formula & symmetry & method & volume [Å³/atom] \\
\hline
Ti6MnBi2 & P-62m & DFT-r2SCAN & 18.7 \\
SrNiPu2N4 & Cmcm & DFT-r2SCAN & 14.5 \\
Pu2OBr3 & C2/m & r2SCAN+rVV10 & 26.1 \\
LiScBr4 & P2/m & r2SCAN+rVV10 & 26.5 \\
C24H26O6S2 & P-1 & r2SCAN+rVV10 & 9.5 \\
VCoRhGa & F-43m & DFT-r2SCAN & 12.8 \\
MoMn2GeN & P4/mmm & DFT-r2SCAN & 12.7 \\
Sr5Sb4 & Cmce & r2SCAN+rVV10 & 35.2 \\